Ca2PtAu (#11), (010) face, film 8.8 angstroms in thickness
functional: optB88-vdW
remark: doubtful
density of states within about 0.2 eV of the Fermi level: 0.433 states/eV per atom

ScMoC2 (#194)
functional: mBEEF
density of states within about 0.2 eV of the Fermi level: 0.616 states/eV per atom

WCu4Al3, (110)-oriented film, ~8 Å thick, outermost Al replaced by Ta
functional: BEEF-vdW
density of states within about 0.2 eV of the Fermi level: 0.672 states/eV per atom

VW2GeSi5 (Fmm2), (010) surface, 13.6 Å film
functional: r2SCAN+rVV10
density of states within about 0.2 eV of the Fermi level: 0.506 states/eV per atom